{"formula": "intermetallic SrRhPt", "sg": "Imma, #74", "xc": "r²SCAN", "hyperbolic bandwidth [eV]": 0.00, "average interband ε₂ between 800 and 2500 nm": 44}
{"formula": "intermetallic NiIr3Ga4", "sg": "I4/mmm, #139", "xc": "r²SCAN", "hyperbolic bandwidth [eV]": 0.00, "average interband ε₂ between 800 and 2500 nm": 23}
{"formula": "intermetallic Sr2RhIr3Sn4", "sg": "P-4m2, #115", "xc": "r²SCAN", "hyperbolic bandwidth [eV]": 0.00, "average interband ε₂ between 800 and 2500 nm": 42}
{"formula": "Sc12Ni5Al", "sg": "Immm", "xc": "r²SCAN", "hyperbolic bandwidth [eV]": 0.00, "average interband ε₂ between 800 and 2500 nm": 40}